DFT results

Task: estimate the PET-OMat-S (machine-learned potential) result for TiIrCo2 (P4/mmm).
Answer: E_form -0.44 eV per atom